Simulation summary

formula  symmetry  theory  result
Sr3Zn2In3  Cmcm  r2SCAN  mean Sr Bader volume 21.9 Å3; mean Zn Bader volume 26.2 Å3; mean In Bader volume 37.6 Å3
K4 Nb1 O12 U3  #229  r²SCAN+U  mean K Bader volume 17.7 Å3; mean U Bader volume 15.1 Å3; mean Nb Bader volume 9.3 Å3; mean O Bader volume 14.8 Å3
La4 P2 Sn1  #63  r²SCAN+rVV10  mean La Bader volume 26.7 Å3; mean Sn Bader volume 47.4 Å3; mean P Bader volume 32.9 Å3
Ba2 Cl2 Se1  #164  r²SCAN+rVV10  mean Ba Bader volume 27.6 Å3; mean Se Bader volume 44.6 Å3; mean Cl Bader volume 32.6 Å3
D03 Fe3Ga  #225  r2SCAN  mean Fe Bader volume 11.9 Å3; mean Ga Bader volume 13.0 Å3
LaPtCuAl5  Imm2  r2SCAN  mean La Bader volume 22.6 Å3; mean Pt Bader volume 37.2 Å3; mean Cu Bader volume 26.0 Å3; mean Al Bader volume 11.8 Å3
Al4 Fe5 Nb1  #123  r2SCAN  mean Nb Bader volume 13.8 Å3; mean Fe Bader volume 17.0 Å3; mean Al Bader volume 7.5 Å3
Cs2SnTe3  P-1  r²SCAN+rVV10  mean Cs Bader volume 41.9 Å3; mean Sn Bader volume 26.0 Å3; mean Te Bader volume 56.2 Å3
O45 S8 Ta8  #148  r2SCAN  mean Ta Bader volume 9.2 Å3; mean S Bader volume 3.5 Å3; mean O Bader volume 15.5 Å3
Bi2 Hf6 Rh1  #189  r2SCAN  mean Hf Bader volume 18.3 Å3; mean Rh Bader volume 25.1 Å3; mean Bi Bader volume 30.7 Å3
Au3 P7 Si1  #11  r2SCAN  mean Au Bader volume 21.4 Å3; mean Si Bader volume 11.5 Å3; mean P Bader volume 17.8 Å3
manganous nitrate (Mn(NO3)2)  #205  r²SCAN+U  mean Mn Bader volume 10.8 Å3; mean N Bader volume 5.7 Å3; mean O Bader volume 14.2 Å3
Au4 In2 Rb1  #140  r2SCAN  mean Rb Bader volume 26.1 Å3; mean Au Bader volume 24.7 Å3; mean In Bader volume 20.5 Å3
C14H8CuF4N4O4  #2  r²SCAN+rVV10  mean Cu Bader volume 12.6 Å3; mean C Bader volume 8.5 Å3; mean O Bader volume 15.8 Å3; mean N Bader volume 13.6 Å3; mean H Bader volume 5.1 Å3; mean F Bader volume 14.8 Å3
Ga1 Ge1 Nb1  #63  r2SCAN  mean Nb Bader volume 15.2 Å3; mean Ga Bader volume 15.9 Å3; mean Ge Bader volume 17.8 Å3
Ca1 Co1 Rh1 Si2  #119  r2SCAN  mean Ca Bader volume 12.5 Å3; mean Co Bader volume 14.3 Å3; mean Rh Bader volume 20.4 Å3; mean Si Bader volume 15.7 Å3
Au1 Ba1 In1 Sn2  #107  r2SCAN  mean Ba Bader volume 28.6 Å3; mean Au Bader volume 29.2 Å3; mean In Bader volume 26.8 Å3; mean Sn Bader volume 28.6 Å3
Bi1 In2 Sn4  #65  r2SCAN  mean In Bader volume 28.5 Å3; mean Sn Bader volume 27.8 Å3; mean Bi Bader volume 31.1 Å3
O6 Rh1 Sr2 Zn1  #14  r2SCAN  mean Sr Bader volume 15.6 Å3; mean Zn Bader volume 8.1 Å3; mean Rh Bader volume 9.4 Å3; mean O Bader volume 12.3 Å3
C24H12Cl4O8S8  #12  r²SCAN+rVV10  mean C Bader volume 9.5 Å3; mean H Bader volume 4.0 Å3; mean O Bader volume 16.0 Å3; mean S Bader volume 22.4 Å3; mean Cl Bader volume 28.6 Å3
In1 Np1 S6 Sr2  #14  r²SCAN+rVV10  mean Sr Bader volume 18.8 Å3; mean In Bader volume 14.9 Å3; mean Np Bader volume 17.8 Å3; mean S Bader volume 29.0 Å3
Nb1 S4 V1  #35  r²SCAN+rVV10  mean Nb Bader volume 12.1 Å3; mean V Bader volume 9.3 Å3; mean S Bader volume 23.2 Å3
Ac1 Ca1 O6 Re1  #149  r2SCAN  mean Ca Bader volume 11.5 Å3; mean Ac Bader volume 23.4 Å3; mean Re Bader volume 8.6 Å3; mean O Bader volume 15.7 Å3
Ag2Te  P212121  r2SCAN  mean Ag Bader volume 19.5 Å3; mean Te Bader volume 30.5 Å3